DFT results

Ge3La2N2Ru4Si (space group Amm2) by r2SCAN (remark: doubtful: the cell and its end members may not have kept one structure) => mixing energy relative to LaRu2Si2N and LaRu2Ge2N in the I4/mmm structure 0.488 meV/atom